Simulation summary

formula; symmetry; functional; r2SCAN high-frequency relative permittivity; experiment
AgCuZnSiTe4; I-4; r²SCAN; 10.72; -
SnSe2; P21/c; r²SCAN; 5.90; SnSe2 (P-3m1): electronic permittivity = 10.7 (in the basal plane, infrared reflectivity)
Ag2SnSe3; Cc; r²SCAN; 8.94; -
TiBr4; P21/c; r²SCAN; 3.44; -
Cu2CrSe4; P-42m; r²SCAN; 9.44; -
tetragonal lead tellurite; P4₁, no. 76; r²SCAN; 5.13; -
monoclinic Sr₂Zn₂As₃; C2/m, no. 12; r²SCAN; 11.14; -
orthorhombic BaAg₂SnS₄; I222, no. 23; r²SCAN; 5.96; -